Simulation summary

1. dissociative electron ionisation of an isolated ClCN molecule giving neutral CCl, N⁺ and 2 outgoing electrons, parent molecule: cyanogen chloride: B2GP-PLYP-D3(BJ)//ωB97X-D3(BJ) (remark: this method's mean absolute error is over its lab check's limit) thermochemical onset at 0 K 22.41 eV
2. gas-phase dissociative electron attachment e⁻ + GeEt4 → GeEt3 + C2H5⁻: ωB97M-V//ωB97X-D3(BJ) (remark: not checked against measurements) thermochemical onset at 0 K 3.52 eV
3. gas-phase ion-pair formation e⁻ + GaCl3(NCMe) → GaCl2(NCMe)⁺ + Cl⁻ + e⁻, NCMe: acetonitrile: r2SCAN-D4//ωB97X-D3(BJ) (remark: not checked against measurements) thermochemical onset at 0 K 7.19 eV
4. gas-phase dissociative electron attachment e⁻ + InMe2(OSiH3) → InMe2⁻ + SiH3O: PBE0-D3(BJ)//ωB97X-D3(BJ) (remark: not checked against measurements) thermochemical onset at 0 K 2.96 eV
5. TaO⁺ + H + 2e⁻ channel in electron ionization of gaseous Ta(O)H: r2SCAN-D4//ωB97X-D3(BJ) (remark: not checked against measurements; a ground state's spin is unsure) thermochemical onset at 0 K 10.52 eV
6. gas-phase dissociative ionization e⁻ + CuCp(NMe3) → CuCp⁺ + NMe3 + 2 e⁻: PBE0-D3(BJ)//ωB97X-D3(BJ) (remark: not checked against measurements) thermochemical onset at 0 K 8.98 eV
7. the gas-phase dissociative ionization e⁻ + HfCl2(OMe) → HfCl(OMe) + Cl⁺ + 2 e⁻: B2GP-PLYP-D3(BJ)//ωB97X-D3(BJ) (remark: not checked against measurements; the spin-orbit correction may lower a closed shell slightly too much) thermochemical onset at 0 K 17.99 eV
8. the gas-phase dissociative electron attachment e⁻ + nPrNH2 → nPr⁻ + NH2, parent molecule: propylamine: B2GP-PLYP-D3(BJ)//ωB97X-D3(BJ) (remark: not checked against measurements) thermochemical onset at 0 K 3.63 eV